Computed values

When N2 O1 S1 Sb2 Th4 [No. 21] is calculated with sX-LDA, the calculated band gap is 0.46 eV. We ran EDIP (force field) on 36H-silicon carbide (+3% axial strain in the [0001] direction) and found that its strain energy is 11.70 meV/atom and its uniaxial stress (+ tensile, − compressive) is 12.03 GPa.